Calculated properties

- Hf3ZrSe8, free-standing 2D crystal, +1.5% biaxial strain in its plane: r2SCAN ionization potential 6.10 eV
- InScSTe2, sheet, -1% biaxial strain in its plane: LDA (remark: doubtful) ionization potential 4.93 eV
- WMoO6, sheet, -1% biaxial strain in its plane: LDA (remark: doubtful) ionization potential 8.89 eV
- MoSeTe, free-standing 2D crystal: PBE (remark: doubtful) ionization potential 4.76 eV